With BEEF-vdW on rev-vdW-DF2 geometries, we obtain for an ordered monolayer of the thiol C12H26S (R-SH → RS* + ½ H2, R = dodecyl) on clean silver (111) surface (coverage 3.97 molecules nm⁻², 2 per surface cell) (remark: this kind of calculation missed its lab check; without the metal adatoms that real thiolates bind; such changes were mostly too negative) a coating-induced work function change of -0.55 eV. Calculations on an N atom (bonded to 2 C and Si, and to Al of the surface) of intact adsorbed SiH3(NiPr2) on clean α-Al2O3(0001) (coverage 0.73 × 10¹⁴ cm⁻²) with r²SCAN+rVV10 (remark: at best metastable, as a reacted form is lower) yield a minimum N–C bond length of 1.53 angstrom, a d_max(N–C) of 1.54 angstrom, a d_N-Si of 1.82 angstrom, a bond length between adsorbate N and surface Al of 2.04 angstrom and a height h above the top non-H atom of the adsorbate-free slab of 2.4 angstrom.